Simulation summary

Formula  Space group  System  Theory  Remark  Result
amorphous In-Ga-Zn-O (In:Ga:Zn = 2:1:2)  -  O atom (bonded to 2 In and 2 Zn at 2.02 to 2.19 Å), no defects, quench #2  DFT-r2SCAN  such values missed their lab check; a learned potential made the glass  ¹⁷O quadrupolar coupling constant C_Q 3.42 MHz; electric-field-gradient (EFG) asymmetry η 0.57
alpha-alumina  R3̄c, #167  Nb_Al, energetically preferred configuration in each charge state  DD-r²SCAN  not checked against measurements  ε(2+/1+) − E_v 4.43 eV; pressure coefficient of ε(+2/+1) − E_V 0 meV/GPa; pressure coefficient of the (+2/+1) transition level relative to the conduction band, as depth below the CBM 50 meV/GPa